Simulation summary

Crystal	Space group	Functional	Result
NaAcI4	C2/m, #12	r2SCAN+rVV10	hole mass (at 6° from a) 0.64 m_e; hole mass (at 6° from the normal to the ab plane) 4.3 m_e; hole mass (along b) 6.6 m_e
RbKCoBr4	P21/m, #11	r2SCAN+U+rVV10	hole mass (along b) 4.2 m_e; hole mass (at 7° from the normal to the bc plane) 7.6 m_e; hole mass (at 7° from c) 12 m_e
SrAu2GeS4	I222, #23	r2SCAN+rVV10	hole mass (along c) 0.33 m_e; hole mass (along b) 0.49 m_e; hole mass (along a) 1.6 m_e
Li2RuH6	Immm, #71	r2SCAN	hole mass (along a) 0.96 m_e
Cu2GaAsSe4	I-42m, #121	r2SCAN	hole mass (in the ab plane) 0.54 m_e; hole mass (along c) 2.0 m_e
YCmSe3	Cmcm	r2SCAN+rVV10	hole mass (along c) 0.28 m_e; hole mass (along b) 1.3 m_e; hole mass (along a) 1.4 m_e
Ag6Br5Cl	P3m1, #156	r2SCAN+rVV10	hole mass (in the ab plane) 2.3 m_e
LiBaNpN3	Cmcm	r2SCAN	hole mass (along c) 1.8 m_e; hole mass (along a) 3.0 m_e; hole mass (along b) 4.9 m_e
Cs2SnO12H6	P-3	r2SCAN+rVV10	hole mass (along c) 2.9 m_e
Hg2Co3O8	P-1, #2	r2SCAN+U	hole mass (at 15° from the normal to the ac plane) 1.6 m_e; hole mass (at 23° from [1−1−1]) 2.7 m_e; hole mass (at 11° from a) 16 m_e
SnP3O9	P-6c2, #188	r2SCAN	hole mass (in the ab plane) 21 m_e; hole mass (along c) 0.61 m_e
CsAuI6	P-1	r2SCAN+rVV10	hole mass (at 16° from the normal to the ac plane) 0.88 m_e; hole mass (at 20° from [1−11]) 1.7 m_e; hole mass (at 7° from [10−1]) 3.9 m_e